Calculated properties

[ωB97M-V//ωB97X-D3(BJ)] gas-phase dissociation MoCpH(CO)3⁺ → MoH(CO)3 + Cp⁺ (remark: not checked against measurements): dissociation energy at 0 K = 5.93 eV
[HSE] wurtzite Al0.67Sc0.33N with C on 2.08% of the anion sites and O on 2.08% of the anion sites, stress-free, one quasi-random Al32Sc16CN46O cell: static permittivity perpendicular to c (at fixed strain) = 9.28, static permittivity along c (at fixed strain) = 13.33
[ωB97M-V//ωB97X-D3(BJ)] the gas-phase dissociative ionization e⁻ + Mo(CO)(N2) → Mo(CO) + N2⁺ + 2 e⁻ (remark: not checked against measurements; unsure, as CCSD(T) disagrees; a ground state's spin is unsure): thermochemical threshold energy at 0 K = 16.62 eV
[ωB97X-D3(BJ)] gaseous Zr(SiCl2F)F3: dipole moment = 0.53 D
[r²SCAN] Si dangling bond (backed by three C) with added H near the interface of nitrided SiO2 on the polar faces of 4H-SiC, 0.7 Å into the 4H-SiC from interface 1, the Si face, (0001), of 4H-SiC against nitrided SiO2 (remark: one site in one model; a lower structure may be missing; the same calculation in HSE06 missed its lab check): passivation reaction energy (negative if exothermic) exchanging atoms with H2 molecules (Fermi level at mid-gap of 4H-SiC) = -1.55 eV
[rev-vdW-DF2] reaction H2* + F* → HF* + H* on Ru/Si-terminated CsCl-type RuSi(110) (remark: this method missed its lab check): activation barrier from the separately adsorbed reactants = 0.94 eV
[ωB97M-V//ωB97X-D3(BJ)] gas-phase dissociation TiF4(NCMe)⁺ (rearranged) → TiF3(NCMe)⁺ + F, NCMe: acetonitrile (remark: not checked against measurements): dissociation energy at 0 K = 1.25 eV
[r2SCAN-D4/SMD//B3LYP-D4] neutral Si–N bond hydrolysis in Si(CH3)(NH2)2–NHSiH3 (SiCN cluster model) in water, 3 further explicit waters, in pure water, associative path (remark: this method missed its lab check; in ωB97M-V/SMD it lies below a neighboring minimum, so is no barrier from that side): Gibbs energy of the third transition state relative to the separated reactants (H transfer, 25 °C) = 12.9 kJ/mol
[r²SCAN] InGaZnO4 with an amorphous structure, O atom (bonded to 1 Ga and 2 Zn; to 1 Ga and 3 Zn without the defect; 3.63 Å from the defect) at interstitial H (charge -1; as a hydroxyl; nearest metals In at 2.5 Å, Ga at 2.6 Å, Ga at 2.7 Å, In at 2.8 Å and Ga at 2.9 Å) (remark: such values missed their lab check; a learned potential made the glass; metals trap two of the electrons, and in HSE06 such forms are almost never as stable as charge +1): quadrupole coupling C_Q of ¹⁷O = 4.83 MHz, field-gradient asymmetry η = 0.36
[RPBE//rev-vdW-DF2] the reaction Ir(acac)3(g) + 3/2 Si2H6(g) → Ir(s) + 3 SiH3OC(CH3)(CHC(CH3)(O))(g), acac: acetylacetonate (remark: this method missed its lab check, putting depositions too far uphill): electronic reaction energy = -1.78 eV, reaction free energy with each gas at 1 bar (200 °C) = -2.36 eV, reaction free energy with each gas at 1 bar (300 °C) = -2.48 eV, reaction free energy with each gas at 1 bar (400 °C) = -2.61 eV
[PBE0-D3(BJ)/SMD//B3LYP-D4] rupture of the Zr–N bond of ZrF3-NHZr(OH)3 (a molecular model of the oxidised surface of zirconium nitride) by the OH⁻ anion in water, 3 further explicit waters, etchant at 1 mol/L, hydrolysis (remark: this method missed its lab check; includes the metal's uptake of water; the metal may hold too few waters; forms with a further bridge, which can be much lower, were left out): Gibbs energy of the reactant complex relative to the separated reactants (25 °C) = -165.9 kJ/mol, Gibbs energy of the transition state relative to the separated reactants (Zr-N breaks, 25 °C) = -126.8 kJ/mol, Gibbs energy of the product complex relative to the separated reactants (25 °C) = -222.7 kJ/mol
[r2SCAN ΔSCF] In2O3 with an amorphous structure, In atom (neighbours O at 2.06, 2.11, 2.15, 2.21, 2.21 and 2.57 Å; nearest metal In at 3.20 Å; 2.77 Å from the defect) at interstitial H (charge +1; as a hydroxyl; nearest metals In at 2.6 Å, In at 2.6 Å, In at 2.8 Å, In at 2.8 Å and In at 3.5 Å) (remark: not checked against measurements; a learned potential made the glass; without the cell's charged background, about 0.2 eV higher per unit of positive charge): core-level In 3d binding-energy shift (relative to its element's mean in the defect-free film) = 0.07 eV
[rev-vdW-DF2] CH3N adsorbed on W(110): net Bader charge on the adsorbate = -0.93 e, work function change on adsorption (one adsorbate per 1.14 nm²) = -0.33 eV, highest harmonic wavenumber of the adsorbate = 2981 cm-1
[r²SCAN] 4H-SiC (P6_3mc, hexagonal), O–C complex (O_i–C_Si), 4H polytype, charge 0, C1 symmetry, atom: the defect's O, with 1 C and 2 Si as neighbours: single-atom (Einstein) wavenumber (stiffest axis, with all other atoms held) = 1017 cm-1, single-atom (Einstein) wavenumber (middle axis, with all other atoms held) = 480 cm-1, single-atom (Einstein) wavenumber (softest axis, with all other atoms held) = 307 cm-1
[ωB97M-V/C-PCM//B3LYP-D4] Si–C bond-breaking reaction of SiF3-CH2SiH3 (a cluster modeling SiC or SiCO) with F⁻ in water, 3 further explicit waters, etchant at 1 mol/L, associative path (remark: this method missed its lab check): Gibbs energy of the reactant complex relative to the separated reactants (25 °C) = 39.1 kJ/mol, Gibbs energy of the first intermediate relative to the separated reactants (adduct, 25 °C) = -16.3 kJ/mol, Gibbs energy of the second transition state relative to the separated reactants (Si-O forms, 25 °C) = 4.5 kJ/mol, Gibbs energy of the second intermediate relative to the separated reactants (adduct, 25 °C) = 3.2 kJ/mol, Gibbs energy of the third transition state relative to the separated reactants (Si-C breaks and H transfer, 25 °C) = 103.7 kJ/mol, Gibbs energy of the product complex relative to the separated reactants (25 °C) = -106.3 kJ/mol
[scalar-relativistic PBE0] an isolated pair of neutral Rh and Re atoms, lowest electronic state found, head-on collision, by centre-of-mass energy (remark: not checked against measurements; lacks spin-orbit coupling, which matters here): distance of closest approach (at 1 eV) = 1.793 Å, distance of closest approach (at 3 eV) = 1.713 Å, distance of closest approach (at 10 eV) = 1.563 Å, distance of closest approach (at 30 eV) = 1.389 Å, distance of closest approach (at 100 eV) = 1.166 Å